compound, case, theory, remark, isotropic ²⁹Si hyperfine coupling a [MHz], axial ²⁹Si hyperfine coupling b (A∥ = a + 2b) [MHz]
4H-SiC, "defect pair of a F atom occupying a C lattice site and a Ti atom occupying a Si lattice site, 4H polytype, charge 0, spin 1/2, on the hexagonal site of Si and the quasi-cubic site of C, about Cs symmetry, nucleus: Si with 4 C at 1.86 to 1.91 Å, 3.09 Å from the atom with the most spin, mean of 2 alike", DD-PBE0 on HSE06 geometries, the isotropic part lacks core polarization, -7.96, 0.35
Si-I, "defect pair of substitutional Zn and a Na interstitial defect, charge 0, spin 1/2, about Cs symmetry, nucleus: Si with 4 Si at 2.33 to 2.35 Å, 3.86 Å from the atom with the most spin", DD-PBE0 on HSE06 geometries, probably depends on the cell's size; the isotropic part lacks core polarization, -5.08, -3.83